Computed values

According to HISS, interstitial O near the interface of SiO2 on 4H-SiC(1-100) (4.7 Å into the amorphous SiO2 from interface 2, bonded to 1 O + 1 Si at charge 0, bonded to 2 Si at charge -2) (remark: one site in one model; shallow levels aren't counted) has a lowest-formation-energy charge state with the Fermi level at the valence band edge of 4H-SiC of 0.00 e and a thermodynamically stable charge state with the Fermi level at the 4H-SiC CBM of -2 e.